compound & symmetry & functional & net moment [μB per atom] & measured \\
\hline
C15 HfFe2 & Fd-3m & DFT (r2SCAN) & 1.23 & saturation moment per atom = 0.973 μB (MgCu2 type) \\